DFT results

When a tungsten substitutional on manganese in L12 MnNi<sub>3</sub> (Pm-3m) (on 1 of 8 sublattice sites) is calculated with PBEsol, the near-Fermi-level density of states (DOS, window half-width ≈ 0.4 eV) is 1.006 states/eV per atom, the spin polarisation of the electronic states near the Fermi level is 18.43 %, the M<sub>tot</sub> per cell is 31.17 μ_B and the max. atomic spin moment m<sub>s</sub> is 3.186 μ_B.
We ran TM on Ni1 Pd1 Sb1(110) (F-43m) (slab thickness = 6.2 Å) (remark: doubtful: it includes the strain energy of another functional's geometry) and found that its γ<sub>surf</sub> is 1.41 J/m^2.
We ran r2SCAN on a neutral vacancy on the carbon sublattice in C1 Hf3 N3 Zr1 (Pm-3m) (supercell size: 32 atoms) and found that its near-Fermi-level density of states (DOS, window half-width ≈ 0.4 eV) is 0.317 states/eV per atom.
When Cd1 Mg1 Te5 Zn3(11-20) (R3m) (slab thickness = 8.8 Å) is calculated with AM05, the CBM depth below vacuum is 3.30 eV.